First-principles data

- pristine am-Al2O3 surface, surface Al atom (bonded to 2 O, and to F and C of the adsorbate; 0.1 Å above the adsorbate-free surface's top heavy atom) beside reacted CF2 (split into CF (on Al and O) and F (on Al)), coverage = 0.90/nm2: r2SCAN ΔSCF on r2SCAN+rVV10 geometries (remark: its lab check passed, but had no case like this; one small patch, and a learned potential made the glass; other products may be lower) core-level Al 2p3/2 binding-energy shift (relative to the substrate's own line) -0.52 eV, initial-state part of the Al 2p3/2 shift (relative to the substrate's own line) -0.98 eV, final-state (screening) part of the Al 2p3/2 shift (relative to the substrate's own line) 0.46 eV